| Formula | Symmetry | Method | Result |
|---|---|---|---|
| Ti2O2F3 | Cc, no. 9 | r²SCAN+U | 300 K effective density of valence-band states NV 4.5e+20 cm^-3; VB1–VB2 splitting in the spin channel of the VBM 0.00 eV; splitting between the highest spin-up and highest spin-down valence states 2.65 eV |
| LiAg2PbF8 | P1, no. 1 | r²SCAN | 300 K effective density of valence-band states NV 7.8e+20 cm^-3; VB1–VB2 splitting in the spin channel of the VBM 0.19 eV; splitting between the highest spin-up and highest spin-down valence states 0.20 eV |
| CoV3O8 | P1, no. 1 | r²SCAN+U | 300 K effective density of valence-band states NV 3.6e+20 cm^-3; splitting between the highest spin-up and highest spin-down valence states 0.42 eV |